Formula  Symmetry  System  Theory  Remark  Result
Ru4Ir4Co  I4/mmm  (110)-oriented surface, film 11.3 angstroms in thickness  GGA-PBEsol  -  calculated bandgap 0.0 eV
Ga5AlNP5  Pm  neutral gallium vacancy (V_Ga) (site 5 of 5), 24-site supercell  PBEsol+D3(BJ)  -  calculated HOMO-LUMO gap 0.000 eV
Mg4La2AuAg  Amm2  (110)-oriented surface, film 4.0 angstroms in thickness  r²SCAN  -  surface energy 0.9 J/m2
Rb2PdF3Br  Amm2  -  r²SCAN+rVV10  doubtful  conduction-band effective mass 1.53 m_e
CaAg2S2  P-3m1  (11-20)-oriented surface, film 6.2 angstroms in thickness  DFT-LDA  -  conduction band minimum below the vacuum level 4.2 eV
Ca2Ru2O7  I41/amd  Zn substituting for Ru, 1 in 8  GGA-PBEsol  -  near-Fermi-level density of states (DOS, window half-width ≈ 0.4 eV) 0.689 states/eV per atom
Sn2Ge3Se4Te  Cm  (010) surface, 6.1 Å film  GGA-PBEsol  -  conduction band minimum below the vacuum level 4.2 eV
Hf2Nb2CN2  Imm2  (010)-oriented surface, film 8.9 angstroms in thickness  PET-OMAD-S (machine-learned potential)  -  surface energy 1.7 J/m2